Simulation summary

Formula & Space group & Method & Magnetization M [μ_B/atom] \\
\hline
VMgO3 & P-1, #2 & r²SCAN+U & 0.00 \\